First-principles data

Formula  Case  Functional  Remark  out-of-plane position relative to the sheet center plane [Å]
single Ru atom on freestanding 1H-NbS2 monolayer with one S vacancy in the top S layer  where it lands from below  rev-vdW-DF2  the same calculation in r2SCAN+rVV10 missed its lab check  -2.00